Simulation summary

GGA-PBE predicts that GeZnTe2 (I4/mcm, tetragonal) has an energy of formation of 0.10 eV/atom.

MACE-MPA-0 (machine-learned potential) gives ZrSi3O8 (R3m, rhombohedral) a volume of 20.3 Å³/atom.

LDA gives YAlN2 (P-6m2, hexagonal) (remark: doubtful) a hole mass (harmonic mean over directions) of 0.254 m_e.

GGA-PBE predicts that MgPbSn2O6 (R3, rhombohedral) has a density of 7.028 g/cm³, a mean distance to the nearest neighbour of 2.123 Å, a lattice constant a of 5.547 Å, a lattice constant c of 15.03 Å and a mean distance from the Pb site to its 3 nearest neighbours of 2.429 Å.

r2SCAN+rVV10 predicts that Nb4CrCN4 (R3m) has a density of states within about 0.2 eV of the Fermi level of 0.360 states/eV per atom, a spin polarisation near the Fermi level of -6.70 % and a largest spin moment on one atom of 2.376 μB.

GGA-PBE predicts that Ni (Fm-3m) (remark: doubtful) has a density of states within about 0.2 eV of the Fermi level of 1.696 states/eV per atom, a Young's modulus (Hill average) of 243.7 GPa, an elastic constant C11 of 274.1 GPa, an elastic constant C12 of 156.1 GPa, a Poisson's ratio (Hill average) of 0.292 and a longitudinal speed of sound in a polycrystal of 5.993 km/s. Measurements on it find a Young's modulus of 214 GPa (293 K), a C11 of 250 GPa (single crystal, 298 K, demagnetised), a C12 of 147.3 GPa (single crystal, 293 K, adiabatic), a Poisson's ratio of 0.31 (293 K) and a longitudinal speed of sound of 5.63 km/s (polycrystal, 293 K).

GGA-PBEsol predicts that SrAl2SnO6 (I-42m, tetragonal) has a mean electron mass of 0.31 m_e.

SevenNet-0 (machine-learned potential) gives ZnS (P63mc) (+1.12% shear strain between [1-100] and [0001]) an energy relative to the unstrained cell of 0.219 meV/atom and a shear stress of 0.310 GPa.